First-principles data

Cl6 Fr1 Pa1 (R-3m) by r2SCAN with spin–orbit coupling → spin splitting of the valence band 0.00 meV, α (VB spin splitting) 0.00 eV Å, spin-splitting energy ΔE (CB) 0.00 meV, spin-splitting parameter α of the conduction band 0.00 eV Å